DFT-LDA run on ZrWN2 [P4/mmm] finished: density of states within about 0.2 eV of the Fermi level = 0.507 states/eV per atom, mean Fermi velocity = 6.235 10⁵ m/s
DFT (PBE) run on Y3TlZnP4 [P-43m], uniaxial strain ∥ [111]: +1.6% finished: lattice constant a = 6.485 Å, density = 4.022 g/cm³, mean distance to the nearest neighbour = 2.637 Å, shortest distance from Zn to its first shell of neighbours = 2.494 Å, longest distance from Zn to its first shell of neighbours = 2.497 Å, mean transverse strain = -0.670 %
DFT (PBEsol) run on ScInN2 [P3m1], on the lattice of ScGaN2 (remark: without LO-TO splitting) finished: highest zone-center phonon = 664 cm-1
DFT (PBE) run on WTa3Se6Te2 [P3m1] (remark: doubtful: it includes the strain energy of another functional's geometry) finished: formation energy = -0.58 eV/atom
DFT (PBEsol) run on LiCaPb2 [F-43m], same cell size and shape as LiCaIn2 (remark: without LO-TO splitting) finished: highest zone-center phonon = 274 cm-1
MACE-MPA-0 (machine-learned potential) run on ordered In0.5Ga0.5P0.5As0.5 [R3m] finished: volume = 25.2 Å³/atom
PBE+D3(BJ) run on Sn2HfS6 [P-3m1], biaxial ε∥ = -2%, (0001) plane finished: electron effective mass = 0.49 m_e
DFT (PBE) run on EuTiO3 [Pm-3m], +1% uniaxial strain along [110] (remark: doubtful) finished: density of states within about 0.2 eV of the Fermi level = 0.782 states/eV per atom, spin polarisation near the Fermi level = 73.70 %
rev-vdW-DF2 run on ordered SnS0.75SeTe0.25 [P3m1], +3% strain along [0001], no Poisson relaxation finished: theoretical band gap = 0.00 eV
MACE-MPA-0 (machine-learned potential) run on Sn5CuO6 [Pm] (remark: doubtful: it includes the strain energy of another functional's geometry) finished: formation energy = -1.25 eV/atom
r2SCAN meta-GGA run on Cr3MnGaIn [P4mm] finished: density of states within about 0.2 eV of the Fermi level = 0.741 states/eV per atom
DFT (PBEsol) run on Al8As7Bi [Pmm2] (remark: doubtful) finished: hole mass (harmonic mean over directions) = 0.216 m_e
DFT-LDA run on InS (indium monosulfide), ultrathin sheet, +0.75% in-plane uniaxial strain perpendicular to the shortest lattice vector finished: theoretical smallest direct gap = 1.873 eV
PBE+U run on perovskite samarium nickelate [Pnma] finished: formation energy = -2.47 eV/atom
DFT (PBE) run on In6AlAs4Sb3 [R3m], biaxial ε∥ = +2%, (0001) plane finished: theoretical band gap = 0.00 eV
DFT (PBE) run on Li2HfMoO4 [P-6m2] finished: theoretical band gap = 0.00 eV